Q: What does DFT-r2SCAN give for a Ga atom (bonded to 4 O; 3.63 Å from the defect) at interstitial H (charge -1; as a hydroxyl; nearest metals Zn at 2.3 Å, In at 2.4 Å, Zn at 2.4 Å, Zn at 2.5 Å and Zn at 2.8 Å) in amorphous InGaZnO4 (remark: not checked against measurements; a learned potential made the glass; it may ionize in a larger cell; metals trap two of the electrons, and in HSE06 such forms are almost never as stable as charge +1; includes a lasting rearrangement of the glass; without the cell's charged background, about 0.2 eV higher per unit of positive charge; with the core hole its sign may differ)?
A: The Ga 1s binding energy shift without final-state effects, relative to the Ga average in the defect-free film is -0.09 eV and the Ga 1s binding energy shift without final-state effects, relative to the same atom in the absence of the defect is 0.07 eV.

Task: estimate the DFT-r2SCAN result for a Ga atom (bonded to 5 O; 3.51 Å from the defect) at interstitial H (charge -1; as H on metal; nearest metals In at 1.8 Å, Ga at 2.7 Å, Ga at 2.7 Å, Zn at 2.8 Å and Zn at 2.9 Å) in a-InGaZnO (In:Ga:Zn = 1:3:2) (remark: not checked against measurements; a learned potential made the glass; usually not the lowest form at this charge; without the cell's charged background, about 0.2 eV higher per unit of positive charge; with the core hole its sign may differ).
Answer: Ga 1s binding energy shift without final-state effects, relative to the Ga average in the defect-free film -0.06 eV and Ga 1s binding energy shift without final-state effects, relative to the same atom in the absence of the defect -0.07 eV

Q: What does DFT-r2SCAN give for a Ga atom (bonded to 4 O; 3.49 Å from the defect) at an O vacancy holding two H (charge +2; as one H on metal and a hydroxyl; the missing O was bonded to 2 In, 1 Ga and 1 Zn; nearest metals In at 2.1 Å, Zn at 2.2 Å, In at 2.2 Å, Ga at 2.4 Å and Ga at 3.7 Å) in amorphous In-Ga-Zn oxide (In:Ga:Zn = 10:1:1) (remark: not checked against measurements; a learned potential made the glass; without the cell's charged background, about 0.2 eV higher per unit of positive charge; with the core hole its sign may differ)?
A: The Ga 1s binding energy shift without final-state effects, relative to the Ga average in the defect-free film is 0.06 eV and the Ga 1s binding energy shift without final-state effects, relative to the same atom in the absence of the defect is 0.18 eV.

Task: estimate the DFT-r2SCAN result for a Ga atom (neighbours O at 1.82, 1.85 and 1.88 Å; H at 1.69 Å; nearest metal In at 2.98 Å; 1.69 Å from the defect) at an O vacancy holding one H (charge -1; as H on metal; the missing O was bonded to 1 In and 2 Ga; nearest metals Ga at 1.8 Å, In at 2.1 Å, Ga at 2.7 Å, In at 3.2 Å and Zn at 3.3 Å) in a-InGaZnO (In:Ga:Zn = 2:1:1) (remark: not checked against measurements; a learned potential made the glass; it may ionize in a larger cell; metals trap two of the electrons, and in HSE06 such forms are almost never as stable as charge +1; includes a lasting rearrangement of the glass; without the cell's charged background, about 0.2 eV higher per unit of positive charge; with the core hole its sign may differ).
Answer: Ga 1s binding energy shift without final-state effects, relative to the Ga average in the defect-free film 0.51 eV and Ga 1s binding energy shift without final-state effects, relative to the same atom in the absence of the defect 0.44 eV

Task: estimate the DFT-r2SCAN result for a Ga atom (with a share of the trapped electrons; neighbours O at 1.92, 2.04 and 2.27 Å; nearest metal Ga at 2.49 Å; 4.92 Å from the defect) at interstitial H (charge -1; as a hydroxyl; nearest metals Ga at 2.3 Å, Ga at 2.5 Å, Ga at 2.6 Å, Ga at 2.9 Å and Ga at 3.2 Å) in amorphous Ga2O3 (remark: not checked against measurements; a learned potential made the glass; metals trap two of the electrons, and in HSE06 such forms are almost never as stable as charge +1; includes a lasting rearrangement of the glass; without the cell's charged background, about 0.2 eV higher per unit of positive charge; with the core hole its sign may differ).
Answer: Ga 1s binding energy shift without final-state effects, relative to the Ga average in the defect-free film -0.41 eV and Ga 1s binding energy shift without final-state effects, relative to the same atom in the absence of the defect -0.51 eV

Q: What does DFT-r2SCAN give for a Ga atom (neighbours O at 1.83, 1.87, 1.89, 1.89 and 2.21 Å; nearest metal In at 2.82 Å) in amorphous indium-gallium oxide (3:1 In:Ga) (pristine, quenched model 4) (remark: not checked against measurements; a learned potential made the glass)?
A: The Ga 1s binding energy shift without final-state effects, relative to the Ga average in the defect-free film is 0.03 eV.

Task: estimate the DFT-r2SCAN result for a Ga atom (bonded to 4 O; to 5 O without the defect; 2.75 Å from the defect) at interstitial H (charge -1; as H on metal; nearest metals In at 1.9 Å, In at 1.9 Å, Ga at 2.7 Å, Ga at 2.8 Å and Ga at 3.3 Å) in amorphous indium-gallium oxide (1:2 In:Ga) (remark: not checked against measurements; a learned potential made the glass; usually not the lowest form at this charge; without the cell's charged background, about 0.2 eV higher per unit of positive charge; with the core hole its sign may differ).
Answer: Ga 1s binding energy shift without final-state effects, relative to the Ga average in the defect-free film 0.11 eV and Ga 1s binding energy shift without final-state effects, relative to the same atom in the absence of the defect 0.58 eV

Task: estimate the DFT-r2SCAN result for a Ga atom (bonded to 4 O; 3.85 Å from the defect) at interstitial H (charge -1; as H on metal; nearest metals Ga at 1.8 Å, In at 2.0 Å, In at 2.7 Å, In at 3.1 Å and In at 3.4 Å) in amorphous In-Ga oxide (In:Ga = 1:1) (remark: not checked against measurements; a learned potential made the glass; usually not the lowest form at this charge; includes a lasting rearrangement of the glass; without the cell's charged background, about 0.2 eV higher per unit of positive charge; with the core hole its sign may differ).
Answer: Ga 1s binding energy shift without final-state effects, relative to the Ga average in the defect-free film 0.03 eV and Ga 1s binding energy shift without final-state effects, relative to the same atom in the absence of the defect 0.04 eV

Q: What does DFT-r2SCAN give for a Ga atom (neighbours O at 1.85, 1.87, 1.94, 1.98 and 1.98 Å; nearest metal Ga at 2.81 Å; 2.54 Å from the defect) at interstitial H (charge +1; as a hydroxyl; nearest metals Ga at 2.3 Å, Ga at 2.5 Å, Zn at 2.7 Å, Ga at 3.3 Å and In at 3.3 Å) in a-InGaZnO (In:Ga:Zn = 2:1:2) (remark: not checked against measurements; a learned potential made the glass; includes a lasting rearrangement of the glass; without the cell's charged background, about 0.2 eV higher per unit of positive charge; with the core hole its sign may differ)?
A: The Ga 1s binding energy shift without final-state effects, relative to the Ga average in the defect-free film is 0.05 eV and the Ga 1s binding energy shift without final-state effects, relative to the same atom in the absence of the defect is 0.30 eV.

Q: What does DFT-r2SCAN give for a Ga atom (neighbours O at 1.84, 1.84, 1.87 and 1.87 Å; nearest metal Zn at 2.86 Å; 3.72 Å from the defect) at interstitial H (charge +1; as a hydroxyl; nearest metals Zn at 2.3 Å, Zn at 2.3 Å, Zn at 2.5 Å, In at 2.6 Å and In at 2.7 Å) in a-InGaZnO (In:Ga:Zn = 3:1:2) (remark: not checked against measurements; a learned potential made the glass; without the cell's charged background, about 0.2 eV higher per unit of positive charge; with the core hole its sign may differ)?
A: The Ga 1s binding energy shift without final-state effects, relative to the Ga average in the defect-free film is 0.00 eV and the Ga 1s binding energy shift without final-state effects, relative to the same atom in the absence of the defect is 0.36 eV.

Task: estimate the DFT-r2SCAN result for a Ga atom (bonded to 4 O; 3.62 Å from the defect) at interstitial H (charge -1; as H on metal; nearest metals Zn at 1.7 Å, Zn at 1.8 Å, Zn at 1.9 Å, In at 3.3 Å and In at 3.3 Å) in a-InGaZnO (In:Ga:Zn = 5:1:3) (remark: not checked against measurements; a learned potential made the glass; usually not the lowest form at this charge; without the cell's charged background, about 0.2 eV higher per unit of positive charge; with the core hole its sign may differ).
Answer: Ga 1s binding energy shift without final-state effects, relative to the Ga average in the defect-free film -0.75 eV and Ga 1s binding energy shift without final-state effects, relative to the same atom in the absence of the defect -0.21 eV

Task: estimate the DFT-r2SCAN result for a Ga atom (bonded to 5 O; 3.38 Å from the defect) at interstitial H (charge -1; as a hydroxyl; nearest metals Ga at 2.4 Å, In at 2.6 Å, In at 2.7 Å, In at 3.2 Å and In at 3.2 Å) in a-InGaZnO (In:Ga:Zn = 2:2:1) (remark: not checked against measurements; a learned potential made the glass; metals trap two of the electrons, and in HSE06 such forms are almost never as stable as charge +1; includes a lasting rearrangement of the glass; without the cell's charged background, about 0.2 eV higher per unit of positive charge; with the core hole its sign may differ).
Answer: Ga 1s binding energy shift without final-state effects, relative to the Ga average in the defect-free film -0.16 eV and Ga 1s binding energy shift without final-state effects, relative to the same atom in the absence of the defect 0.01 eV

Q: What does DFT-r2SCAN give for a Ga atom (bonded to 4 O and 1 H; to 4 O without the defect; 1.87 Å from the defect) at an O vacancy holding two H (charge 0; as two H on metals; the missing O was bonded to 3 Ga; nearest metals Ga at 1.6 Å, Ga at 2.2 Å, Ga at 3.1 Å, Zn at 3.2 Å and Ga at 3.3 Å) in amorphous gallium-zinc oxide (2:1 Ga:Zn) (remark: not checked against measurements; a learned potential made the glass; with the core hole its sign may differ)?
A: The Ga 1s binding energy shift without final-state effects, relative to the Ga average in the defect-free film is 0.45 eV and the Ga 1s binding energy shift without final-state effects, relative to the same atom in the absence of the defect is 0.43 eV.

Task: estimate the DFT-r2SCAN result for a Ga atom (neighbours O at 1.83, 1.86 and 1.89 Å; H at 1.58 Å; nearest metal Zn at 2.98 Å; 1.58 Å from the defect) at an O vacancy holding one H (charge -1; as H on metal; the missing O was bonded to 2 Ga and 1 Zn; nearest metals Ga at 1.9 Å, Zn at 1.9 Å, Ga at 2.4 Å, Zn at 3.2 Å and Ga at 3.3 Å) in amorphous gallium-zinc oxide (1:1 Ga:Zn) (remark: not checked against measurements; a learned potential made the glass; metals trap two of the electrons, and in HSE06 such forms are almost never as stable as charge +1; without the cell's charged background, about 0.2 eV higher per unit of positive charge; with the core hole its sign may differ).
Answer: Ga 1s binding energy shift without final-state effects, relative to the Ga average in the defect-free film -0.11 eV and Ga 1s binding energy shift without final-state effects, relative to the same atom in the absence of the defect 0.10 eV

Task: estimate the DFT-r2SCAN result for a Ga atom (with a share of the trapped electrons; neighbours O at 1.86, 1.91 and 1.96 Å; nearest metal In at 3.05 Å; 1.78 Å from the defect) at an O vacancy (charge 0; the missing O was bonded to 1 In and 2 Ga; nearest metals In at 1.7 Å, Ga at 1.8 Å, Ga at 2.5 Å, Ga at 3.3 Å and In at 3.4 Å) in amorphous In-Ga oxide (In:Ga = 2:1) (remark: not checked against measurements; a learned potential made the glass; includes a lasting rearrangement of the glass; with the core hole its sign may differ).
Answer: Ga 1s binding energy shift without final-state effects, relative to the Ga average in the defect-free film 0.07 eV and Ga 1s binding energy shift without final-state effects, relative to the same atom in the absence of the defect 0.14 eV

Task: estimate the DFT-r2SCAN result for a Ga atom (bonded to 5 O; 2.76 Å from the defect) at interstitial H (charge -1; as a hydroxyl; nearest metals Ga at 2.5 Å, In at 2.5 Å, Ga at 2.5 Å, Ga at 2.8 Å and In at 2.9 Å) in amorphous In-Ga oxide (In:Ga = 1:5) (remark: not checked against measurements; a learned potential made the glass; metals trap two of the electrons, and in HSE06 such forms are almost never as stable as charge +1; without the cell's charged background, about 0.2 eV higher per unit of positive charge; with the core hole its sign may differ).
Answer: Ga 1s binding energy shift without final-state effects, relative to the Ga average in the defect-free film 0.02 eV and Ga 1s binding energy shift without final-state effects, relative to the same atom in the absence of the defect 0.06 eV